{"compound": "K6CoSe4", "space_group": "P63mc", "method": "r2SCAN+rVV10 and HSE06", "wavenumber of the highest-lying longitudinal polar phonon [cm⁻¹]": 217}
{"compound": "rhombohedral CdBr2", "space_group": "R-3m, rhombohedral", "method": "r2SCAN and r2SCAN+rVV10", "wavenumber of the highest-lying longitudinal polar phonon [cm⁻¹]": 185}
{"compound": "C12H6N2O4Pb", "space_group": "Pmn21", "method": "r2SCAN and r2SCAN+rVV10", "wavenumber of the highest-lying longitudinal polar phonon [cm⁻¹]": 3231}
{"compound": "monoclinic Ga3LaCaS7", "space_group": "P2_1, monoclinic", "method": "r2SCAN meta-GGA", "wavenumber of the highest-lying longitudinal polar phonon [cm⁻¹]": 432}
{"compound": "pyrochlore-type In2Si2O7", "method": "r2SCAN meta-GGA", "wavenumber of the highest-lying longitudinal polar phonon [cm⁻¹]": 831}
{"compound": "Ru2Si3", "space_group": "Pbcn", "method": "r2SCAN meta-GGA", "wavenumber of the highest-lying longitudinal polar phonon [cm⁻¹]": 515}
{"compound": "triclinic P2TeO7", "space_group": "P-1, triclinic", "method": "r2SCAN meta-GGA", "wavenumber of the highest-lying longitudinal polar phonon [cm⁻¹]": 1288}
{"compound": "triclinic PdLaF6", "space_group": "P-1, triclinic", "method": "r2SCAN and HSE06", "wavenumber of the highest-lying longitudinal polar phonon [cm⁻¹]": 607}
{"compound": "orthorhombic Al2GeO5", "space_group": "Pnnm, orthorhombic", "method": "r2SCAN meta-GGA", "remark": "has imaginary modes", "wavenumber of the highest-lying longitudinal polar phonon [cm⁻¹]": 937}
{"compound": "trigonal CaSr2Te3", "space_group": "P-3m1, trigonal", "method": "r2SCAN and r2SCAN+rVV10", "wavenumber of the highest-lying longitudinal polar phonon [cm⁻¹]": 213}
{"compound": "tetragonal Sc2La2BaO7", "space_group": "P4_2/mnm, tetragonal", "method": "r2SCAN meta-GGA", "wavenumber of the highest-lying longitudinal polar phonon [cm⁻¹]": 695}
{"compound": "orthorhombic BiAg2O3", "space_group": "Pnn2, orthorhombic", "method": "r2SCAN meta-GGA", "wavenumber of the highest-lying longitudinal polar phonon [cm⁻¹]": 516}